Calculated properties

When Ni substituting for Ti in L12 TiAl3 (Pm-3m) (11.1% Ni) is calculated with LDA, the electronic density of states near the Fermi level (within about 0.4 eV) is 0.490 states/eV per atom. We ran HSE on Sr<sub>3</sub>PtAl<sub>3</sub>Sn<sub>2</sub> intermetallic (P-62m) and found that its electronic density of states near the Fermi level (within about 0.4 eV) is 0.368 states/eV per atom. When Ga substituting for Si in IrNiSi (F-43m) (1 in 8) is calculated with r²SCAN, the electronic density of states near the Fermi level (within about 0.4 eV) is 0.440 states/eV per atom. We ran GGA-PBEsol on yttrium gold silicide (YAuSi) (Pnma) and found that its electronic density of states near the Fermi level (within about 0.4 eV) is 0.416 states/eV per atom. When neutral H<sub>i</sub> in MgLa<sub>2</sub>Sn<sub>8</sub> intermetallic (P4/mmm) (33-atom host supercell) is calculated with LAK, the electronic density of states near the Fermi level (within about 0.4 eV) is 0.475 states/eV per atom. When Sc<sub>2</sub>PBi (R-3m) is calculated with r2SCAN-L, the electronic density of states near the Fermi level (within about 0.4 eV) is 0.355 states/eV per atom. We ran r²SCAN on Nb<sub>U</sub> (20-fold site) in UCo<sub>3</sub> intermetallic (R-3m) (11.1% Nb-doped) and found that its electronic density of states near the Fermi level (within about 0.4 eV) is 1.417 states/eV per atom. When Ni<sub>Au</sub> (4-fold site) in barium gold gallium silicide (BaAu<sub>2</sub>GaSi) (Cmme) (1 in every 12 substituted) is calculated with r²SCAN, the electronic density of states near the Fermi level (within about 0.4 eV) is 0.489 states/eV per atom. We ran r²SCAN on Al<sub>Zn</sub> in Au<sub>3</sub>Ag<sub>2</sub>Zn<sub>2</sub> intermetallic (C2/m) (1 in every 8 substituted) and found that its electronic density of states near the Fermi level (within about 0.4 eV) is 0.243 states/eV per atom. We ran HSE on neutral Hf<sub>i</sub> in Hf<sub>3</sub>B<sub>2</sub>Bi (P6<sub>3</sub>/mmc) (36-atom host supercell) and found that its electronic density of states near the Fermi level (within about 0.4 eV) is 0.329 states/eV per atom. When La substituting for Ca (next to 1 Ca, 12 Pt and 3 Sr) in SrCa3Pt8 (Cm) (1 in 9) is calculated with r2SCAN-L, the electronic density of states near the Fermi level (within about 0.4 eV) is 0.564 states/eV per atom. We ran N12 on Mg<sub>3</sub>VRh<sub>4</sub> intermetallic (P4/mmm) and found that its electronic density of states near the Fermi level (within about 0.4 eV) is 0.776 states/eV per atom, its spin polarization around the Fermi energy is 9.86 % and its highest spin moment of any atom is 0.274 μB.